First-principles data

CsK3Te2Cl8I4 (space group P-4m2) by TASK => threshold energy for strong absorption (10 per micrometer) 2.747 eV, reflectance R at λ = 589 nm 14.98 %, refractive index n (λ = 589 nm) 2.263, optical constant k at λ = 589 nm 0.000, refractive index n (λ = 193 nm) 1.742, optical constant k at λ = 193 nm 1.016